We ran HSE06 on O interstitial near the amorphous La2O3/amorphous SiO2 interface (2.0 Å into the amorphous SiO2 from interface 1, bonded to 1 La + 1 O + 1 Si at charge 0, bonded to 2 Si at charge -2) (remark: one site in one model; includes a wider rearrangement of the stack; not converged with the cell's size; this method missed its lab check) and found that its transition level above valence band of amorphous La2O3 (0/-2) is 0.95 eV, its transition level below conduction band of amorphous La2O3 (0/-2) is 3.77 eV, its transition level above valence band of amorphous SiO2 (0/-2) is 2.98 eV and its transition level below conduction band of amorphous SiO2 (0/-2) is 4.49 eV.